Calculated properties

crystal	space group	case	theory	remark	result
monoclinic HfO2	P21/c	C on O's site next to N on O's site, in its lowest form at each charge	DD-r2SCAN	not checked against measurements	algebraically smallest eigenvalue of P$_{ij}$, the elastic dipole tensor, in the +3 charge state with E$_F$ at the valence-band edge (positive if the crystal expands) 0.1 eV; median eigenvalue of P$_{ij}$ for q = +3 and E$_F$ = E$_v$ (positive = lattice expansion) 6.1 eV; most positive principal value of the elastic dipole tensor for charge state +3, Fermi level pinned at the VBM (positive for an expansive defect) 13.3 eV
4H-carborundum	P6$_3$mc	As substitutional on Si complexed with a F substitutional on C, most favourable atomic arrangement for each defect charge	DD-r2SCAN	not checked against measurements	lowest eigenvalue of the elastic dipole tensor in charge state 0 (positive for lattice expansion) -6.4 eV; intermediate principal elastic dipole component, charge 0 (sign convention: positive = expansive) 16.2 eV; maximum eigenvalue of the elastic dipole tensor P$_{ij}$ for q = 0 (positive = expansive) 28.9 eV